Computed values

| Crystal | System | Functional | Remark | log10 of the probability of reaction per impinging gas molecule at 300 °C, provided the layer does not block it |
|---|---|---|---|---|
| elementary step CH₃CH₂I* → CH₃CHI* + H* on PF₃-covered Mo(110) with 3.6 preadsorbed PF₃ per nm² | periodic surface cell of 1.12 square nanometres | harmonic transition-state theory on rev-vdW-DF2 | this method missed its lab check on clean surfaces' barriers; the path may rise further; any barrier to entering the layer is left out; only an estimate, as no saddle converged; further bonds break past the saddle | -1.7 |
| reaction Ru(EtCp)(dmpd)* → Ru(CH3C(CH)CHC(CH2)CH3)(EtCp)* + H* on Ru(0001) precovered with 7.5 CO per nm² | 1.59 nm² cell, dmpd: 2,4-dimethylpentadienyl | harmonic transition-state theory on r²SCAN+rVV10//rev-vdW-DF2 | the same calculation in rev-vdW-DF2 missed its lab check on clean surfaces' barriers; any barrier to entering the layer is left out; may be too fast, as any rise to the separated fragments isn't counted | 0.0 |